First-principles data

At the r2SCAN+D3(BJ) level, Mg3InAlS6 (R3m) (remark: without LO-TO splitting) shows a maximum zone-center phonon frequency (no LO-TO splitting) of 447 1/cm.